Computed values

- α-aluminium oxide, Sb_Al, net magnetization 1 μB (q = -3), 0 μB (q = -4), metastable geometry for q = -3: hybrid DFT (HSE06) (remark: one charge is never the lowest (negative U); an unsure charge correction; such values missed their lab check) energy released on relaxing charge state -3 from the equilibrium geometry of charge state -4 to its own 1.47 eV, Huang–Rhys factor S for relaxation in charge state -3 from the geometry of charge state -4 45, effective phonon energy at charge -3, -3/-4 configuration coordinate 26 meV, energy released on relaxing charge state -4 from the equilibrium geometry of charge state -3 to its own 1.48 eV, Huang–Rhys factor S for relaxation in charge state -4 from the geometry of charge state -3 45, effective phonon energy at charge -4, -3/-4 configuration coordinate 26 meV
- wurtzite aluminum nitride [P6_3mc, No. 186], C_N, overall spin moment 0 μB when the defect charge is +3, 1 μB when it is +2: DFT (r2SCAN) (remark: one charge is never the lowest (negative U); the spin is unsure; one charge would lose its carrier to a band; such values missed their lab check) energy released on relaxing charge state +3 from the equilibrium geometry of charge state +2 to its own 1.00 eV, Huang–Rhys factor S for relaxation in charge state +3 from the geometry of charge state +2 19, effective phonon energy at charge +3, +3/+2 configuration coordinate 47 meV, energy released on relaxing charge state +2 from the equilibrium geometry of charge state +3 to its own 1.33 eV, Huang–Rhys factor S for relaxation in charge state +2 from the geometry of charge state +3 26, effective phonon energy at charge +2, +3/+2 configuration coordinate 47 meV
- zinc-blende SiGe [F-43m, No. 216], H_i, alloy with ordered site occupancy, spin-only moment 0 μ_B at charge state +1, 1 μ_B at charge state 0, higher-energy metastable configuration at charge state 0: HISS (remark: one charge is never the lowest (negative U); such values missed their lab check) energy released on relaxing charge state +1 from the equilibrium geometry of charge state 0 to its own 0.12 eV, Huang–Rhys factor S for relaxation in charge state +1 from the geometry of charge state 0 5.1, effective phonon energy at charge +1, +1/0 configuration coordinate 24 meV, energy released on relaxing charge state 0 from the equilibrium geometry of charge state +1 to its own 0.08 eV, Huang–Rhys factor S for relaxation in charge state 0 from the geometry of charge state +1 4.6, effective phonon energy at charge 0, +1/0 configuration coordinate 17 meV
- wurtzite gallium(III) nitride [P6_3mc, No. 186], V_Ga-V_N associate, overall spin moment 1 μB when the defect charge is +1, 0 μB when it is 0: DD-r2SCAN (remark: such values missed their lab check) energy released on relaxing charge state +1 from the equilibrium geometry of charge state 0 to its own 0.61 eV, Huang–Rhys factor S for relaxation in charge state +1 from the geometry of charge state 0 14, effective phonon energy at charge +1, +1/0 configuration coordinate 36 meV, energy released on relaxing charge state 0 from the equilibrium geometry of charge state +1 to its own 0.68 eV, Huang–Rhys factor S for relaxation in charge state 0 from the geometry of charge state +1 15, effective phonon energy at charge 0, +1/0 configuration coordinate 39 meV
- baddeleyite-type hafnium dioxide, Pd_Hf, overall spin moment 0 μB when the defect charge is -2, 1 μB when it is -3: HISS (remark: such values missed their lab check) energy released on relaxing charge state -2 from the equilibrium geometry of charge state -3 to its own 1.49 eV, Huang–Rhys factor S for relaxation in charge state -2 from the geometry of charge state -3 30, effective phonon energy at charge -2, -2/-3 configuration coordinate 46 meV, energy released on relaxing charge state -3 from the equilibrium geometry of charge state -2 to its own 1.47 eV, Huang–Rhys factor S for relaxation in charge state -3 from the geometry of charge state -2 33, effective phonon energy at charge -3, -2/-3 configuration coordinate 40 meV
- monoclinic zirconium oxide, Si_Zr, net magnetization 1 μB (q = +1), 0 μB (q = 0), metastable geometry for q = +1: HISS (remark: such values missed their lab check) energy released on relaxing charge state +1 from the equilibrium geometry of charge state 0 to its own 1.38 eV, Huang–Rhys factor S for relaxation in charge state +1 from the geometry of charge state 0 33, effective phonon energy at charge +1, +1/0 configuration coordinate 38 meV, energy released on relaxing charge state 0 from the equilibrium geometry of charge state +1 to its own 1.61 eV, Huang–Rhys factor S for relaxation in charge state 0 from the geometry of charge state +1 35, effective phonon energy at charge 0, +1/0 configuration coordinate 42 meV
- Si2N2O [Cmc21], vacancy of N, net spin 1 μB at charge 0 and 0 μB at charge -1: HISS (remark: the same atoms are lower as another defect; such values missed their lab check) energy released on relaxing charge state 0 from the equilibrium geometry of charge state -1 to its own 1.32 eV, Huang–Rhys factor S for relaxation in charge state 0 from the geometry of charge state -1 27, effective phonon energy at charge 0, 0/-1 configuration coordinate 43 meV, energy released on relaxing charge state -1 from the equilibrium geometry of charge state 0 to its own 1.42 eV, Huang–Rhys factor S for relaxation in charge state -1 from the geometry of charge state 0 24, effective phonon energy at charge -1, 0/-1 configuration coordinate 52 meV
- zinc-blende gallium(III) arsenide [F-43m, No. 216], Ir_i, overall spin moment 1 μB when the defect charge is 0, 0 μB when it is -1: HISS (remark: such values missed their lab check) energy released on relaxing charge state 0 from the equilibrium geometry of charge state -1 to its own 0.21 eV, Huang–Rhys factor S for relaxation in charge state 0 from the geometry of charge state -1 21, effective phonon energy at charge 0, 0/-1 configuration coordinate 10 meV, energy released on relaxing charge state -1 from the equilibrium geometry of charge state 0 to its own 0.31 eV, Huang–Rhys factor S for relaxation in charge state -1 from the geometry of charge state 0 25, effective phonon energy at charge -1, 0/-1 configuration coordinate 12 meV
- beta-Si3N4 [P63/m], S on N's site, on the N site with 3 Si neighbours at a mean 1.74 Å, net spin 1 μB at charge -2 and 0 μB at charge -3, in a metastable form at charge -3: DD-r2SCAN (remark: it has rearranged away from the named sites; one charge is never the lowest (negative U); such values missed their lab check) energy released on relaxing charge state -2 from the equilibrium geometry of charge state -3 to its own 1.12 eV, Huang–Rhys factor S for relaxation in charge state -2 from the geometry of charge state -3 30, effective phonon energy at charge -2, -2/-3 configuration coordinate 33 meV, energy released on relaxing charge state -3 from the equilibrium geometry of charge state -2 to its own 1.07 eV, Huang–Rhys factor S for relaxation in charge state -3 from the geometry of charge state -2 22, effective phonon energy at charge -3, -2/-3 configuration coordinate 42 meV
- germanium-I, Bi_Ge-V_Ge associate, overall spin moment 1 μB when the defect charge is -2, 0 μB when it is -3: hybrid DFT (HSE06) (remark: depends on the cell's size; such values missed their lab check) energy released on relaxing charge state -2 from the equilibrium geometry of charge state -3 to its own 0.04 eV, Huang–Rhys factor S for relaxation in charge state -2 from the geometry of charge state -3 3.3, effective phonon energy at charge -2, -2/-3 configuration coordinate 11 meV, energy released on relaxing charge state -3 from the equilibrium geometry of charge state -2 to its own 0.05 eV, Huang–Rhys factor S for relaxation in charge state -3 from the geometry of charge state -2 3.8, effective phonon energy at charge -3, -2/-3 configuration coordinate 13 meV
- beta-gallia [C2/m, No. 12], As_O, O site with 3 Ga ligands, mean bond length 1.91 Å, net spin moment 1 μB when the charge is +2 and 0 μB when it is +1, metastable geometry at charge +1: hybrid DFT (HSE06) (remark: one charge is never the lowest (negative U); such values missed their lab check) energy released on relaxing charge state +2 from the equilibrium geometry of charge state +1 to its own 1.08 eV, Huang–Rhys factor S for relaxation in charge state +2 from the geometry of charge state +1 32, effective phonon energy at charge +2, +2/+1 configuration coordinate 27 meV, energy released on relaxing charge state +1 from the equilibrium geometry of charge state +2 to its own 1.11 eV, Huang–Rhys factor S for relaxation in charge state +1 from the geometry of charge state +2 32, effective phonon energy at charge +1, +2/+1 configuration coordinate 29 meV
- HfZrO4 [Pc], vacancy of O, on the O site with 2 Hf + 2 Zr neighbours at a mean 2.19 Å, net spin 1 μB at charge -1 and 0 μB at charge -2: DFT (r2SCAN) (remark: one charge would lose its carrier to a band; such values missed their lab check) energy released on relaxing charge state -1 from the equilibrium geometry of charge state -2 to its own 0.68 eV, Huang–Rhys factor S for relaxation in charge state -1 from the geometry of charge state -2 17, effective phonon energy at charge -1, -1/-2 configuration coordinate 30 meV, effective phonon energy at charge -2, -1/-2 configuration coordinate 28 meV
- low quartz (silicon dioxide), N_i, overall spin moment 1 μB when the defect charge is 0, 0 μB when it is -1: DFT (r2SCAN) (remark: such values missed their lab check) energy released on relaxing charge state 0 from the equilibrium geometry of charge state -1 to its own 2.36 eV, Huang–Rhys factor S for relaxation in charge state 0 from the geometry of charge state -1 87, effective phonon energy at charge 0, 0/-1 configuration coordinate 24 meV, energy released on relaxing charge state -1 from the equilibrium geometry of charge state 0 to its own 2.00 eV, Huang–Rhys factor S for relaxation in charge state -1 from the geometry of charge state 0 52, effective phonon energy at charge -1, 0/-1 configuration coordinate 34 meV
- diamond cubic Si [Fd-3m], interstitial Au, net spin 0 μB at charge +1 and 1 μB at charge 0: DFT (r2SCAN) (remark: one charge is never the lowest (negative U); from an extrapolated curve; such values missed their lab check) energy released on relaxing charge state 0 from the equilibrium geometry of charge state +1 to its own 0.12 eV
- bixbyite In2O3 [Ia-3], vacancy of O next to interstitial H, net spin 1 μB at charge +2 and 0 μB at charge +1, in a metastable form at charge +2: DD-r2SCAN (remark: one charge is never the lowest (negative U); the pair isn't bound at some charges; from an extrapolated curve; such values missed their lab check) energy released on relaxing charge state +2 from the equilibrium geometry of charge state +1 to its own 2.37 eV, energy released on relaxing charge state +1 from the equilibrium geometry of charge state +2 to its own 1.81 eV
- 4H-silicon carbide [P6_3mc, No. 186], B_Si, at the h site of Si, total magnetic moment 1 μ_B for q = 0 and 0 μ_B for q = -1: hybrid DFT (HSE06) (remark: such values missed their lab check) energy released on relaxing charge state 0 from the equilibrium geometry of charge state -1 to its own 0.23 eV, Huang–Rhys factor S for relaxation in charge state 0 from the geometry of charge state -1 4.2, effective phonon energy at charge 0, 0/-1 configuration coordinate 42 meV, energy released on relaxing charge state -1 from the equilibrium geometry of charge state 0 to its own 1.18 eV, Huang–Rhys factor S for relaxation in charge state -1 from the geometry of charge state 0 15, effective phonon energy at charge -1, 0/-1 configuration coordinate 77 meV
- IGZO [P2/m, No. 10], V_In, with an ordered cation distribution, In sublattice site surrounded by 6 O at 2.19 Å on average, net spin moment 2 μB when the charge is -1 and 1 μB when it is -2: DFT (r2SCAN) (remark: one charge is never the lowest (negative U); from an extrapolated curve; such values missed their lab check) energy released on relaxing charge state -1 from the equilibrium geometry of charge state -2 to its own 0.33 eV, Huang–Rhys factor S for relaxation in charge state -1 from the geometry of charge state -2 7.0
- zircon-type hafnium orthosilicate, Al_Si, overall spin moment 2 μB when the defect charge is +1, 1 μB when it is 0: HISS (remark: the same atoms are lower as another defect; from an extrapolated curve; such values missed their lab check) energy released on relaxing charge state +1 from the equilibrium geometry of charge state 0 to its own 1.36 eV, Huang–Rhys factor S for relaxation in charge state +1 from the geometry of charge state 0 39
- wurtzite ZnO [P63mc], vacancy of Zn, net spin 2 μB at charge 0 and 1 μB at charge -1: hybrid DFT (HSE06) (remark: such values missed their lab check) energy released on relaxing charge state 0 from the equilibrium geometry of charge state -1 to its own 0.53 eV, Huang–Rhys factor S for relaxation in charge state 0 from the geometry of charge state -1 16, effective phonon energy at charge 0, 0/-1 configuration coordinate 25 meV, energy released on relaxing charge state -1 from the equilibrium geometry of charge state 0 to its own 0.73 eV, Huang–Rhys factor S for relaxation in charge state -1 from the geometry of charge state 0 20, effective phonon energy at charge -1, 0/-1 configuration coordinate 31 meV
- zinc-blende indium(III) phosphide [F-43m, No. 216], B_i: r2SCAN+rVV10 with HSE06 band edges (remark: a lower state may be missing; unreliable, as a larger cell changes the relaxation energy greatly) Franck–Condon shift for electron capture at charge +3 0.15 eV, average phonon energy for electron capture in charge state +3 24 meV